DFT results

Formula & Symmetry & Method & Result \\
\hline
SrPdGe2 & Cmcm & DFT-r2SCAN & bare intraband plasma frequency ħω_p 4.89 eV; unscreened plasma energy (minimum over polarisation directions) 3.20 eV; ħω of the lowest plasmon 12.80 eV; localized surface plasmon resonance quality factor −ε_1/ε_2 at 633 nm 0.22; α_s (opaque sample) 43 %; visible light transmittance of a 10 nm film 42 % \\
Tl₅PuSe₄ & C2/m & r²SCAN+rVV10 & 6s-projected electron count per Tl site in the occupied bands 1.7; occupied Tl 6s band center relative to the valence band maximum -5.15 eV; 6p-projected electron count per Tl site in the occupied bands 1.1; 6d-projected electron count per Pu site in the occupied bands 2.0; 5f-projected electron count per Pu site in the occupied bands 5.3; occupied Pu 5f band center relative to the valence band maximum -0.50 eV \\
SnTe₂ & P2₁/m & r²SCAN+rVV10 & colour parameter L* 78; a* coordinate in CIELAB color space 2; yellowness (b*) 1; CIE 1976 a,b chroma 2 \\
ZrPt3 & P63/mmc & DFT-r2SCAN & ε″ (interband, 3 eV) 28; ε″ (interband, 5 eV) 12 \\
C₃H₁₂Ag₂Br₂N₆S₃ & P2/c & DFT-HSE06 & calculated band gap E_g 3.98 eV \\
K₂MgPuSe₄ & P2/m & r²SCAN+rVV10 & conduction-band density-of-states effective mass 10 mₑ; CB effective density of states at 300 K 8.4e+20 cm⁻³; CB1–CB2 separation within the CBM spin channel 0.00 eV; effective mass of a hole (m*_h) 2.8 mₑ; hole density-of-states effective mass 4.2 mₑ; effective DOS N_v (T = 300 K) 2.2e+20 cm⁻³ \\
HgBiSb & P2₁/m & r²SCAN+rVV10 & elastic constant C44 14.0 GPa; elastic constant C55 8.7 GPa; elastic constant C66 4.1 GPa; elastic constant C15 -1.2 GPa; elastic constant C25 0.0 GPa; elastic constant C35 -9.1 GPa \\
TmTiGe & P4/nmm & DFT-r2SCAN & volume-normalised absorption cross-section of a small spherical particle in water over 400–700 nm 13 μm²/μm³; volume-normalised absorption cross-section of a small spherical particle in water over 700–1350 nm 5.6 μm²/μm³ \\
La₆SnP₂Se₃ & C2/m & r²SCAN+rVV10 & resistivity × MFP, worst axis 32.2 ×10⁻¹⁶ Ω m² \\
MnGaICl₄ & C2/m & r²SCAN+U+rVV10 & in-plane m_e* 0.51 mₑ; conduction-band density-of-states effective mass 0.59 mₑ; CB effective density of states at 300 K 1.1e+19 cm⁻³; CB1–CB2 separation within the CBM spin channel 0.20 eV; effective mass of a hole (m*_h) 5.2 mₑ; hole effective mass parallel to the layers 13 mₑ \\
Cu5GaAl2 & I4/mmm & DFT-r2SCAN & Cu 3d contribution to N(E_F) in states per eV per Cu atom 0.063; Ga 4s contribution to N(E_F) in states per eV per Ga atom 0.045; Ga 4p contribution to N(E_F) in states per eV per Ga atom 0.31; Al 3p contribution to N(E_F) in states per eV per Al atom 0.22 \\
Ca₃Y₃Pd₄ & Amm2 & DFT-r2SCAN & Ca 3d contribution to N(E_F) in states per eV per Ca atom 0.47; Y 4d contribution to N(E_F) in states per eV per Y atom 0.97; Pd 4d contribution to N(E_F) in states per eV per Pd atom 0.11 \\